Calculated properties

Within hybrid DFT (HSE06), Ba substituting for As (Ba_As) in α-As2Se3 (4e Wyckoff site, 3 Se neighbours, mean distance 2.42 Å) is found to have a d_NN(Ba–Se) at q = +1 of 3.17 angstrom, a displacement of Ba from the lattice site in charge state +1 of 1.05 angstrom, a d_NN(Ba–Se) at q = -1 of 3.10 angstrom and a displacement of Ba from the lattice site in charge state -1 of 0.83 angstrom.